orthorhombic perovskite cadmium metastannate
functional: HSE06 hybrid DFT
total magnetic moment per atom: 0.00 μB per atom